First-principles data

CaInBr$_3$ in Cmcm by r2SCAN+rVV10 => density 4.13 g/cm³, energy above competing phases -3 meV/atom, cohesive energy 3.54 eV/atom
SrCa2TeO6 in P-1 by r2SCAN meta-GGA => density 4.40 g/cm³, cohesive energy 5.10 eV/atom